Task: estimate the PBEsol result for Ar on Al's site near Al on Cu's site in CuAl2 (I4/mcm) (remark: not checked against measurements).
Answer: formation energy relative to that of off-center Ar on Cu's site -1.41 eV